Simulation summary

## NbAsP (space group Cm)
rev-vdW-DF2 results
energy of mixing from NbAs2 and NbP2 in the C2/m structure: 20.34 meV/atom